{"compound": "In2SeS", "space_group": "R3m", "system": "freestanding sheet, 3-layer", "method": "optB88-vdW", "remark": "doubtful", "electron affinity [eV]": 4.92}
{"compound": "IrRhNiAl3 intermetallic", "space_group": "P4mm", "method": "PET-OMat-S (machine-learned potential)", "shear modulus (Hill average) [GPa]": 86.07, "Young's modulus (Hill average) [GPa]": 224.4, "elastic constant C11 [GPa]": 287.1, "elastic constant C12 [GPa]": 126.2, "elastic constant C13 [GPa]": 161.8, "elastic constant C33 [GPa]": 237.5}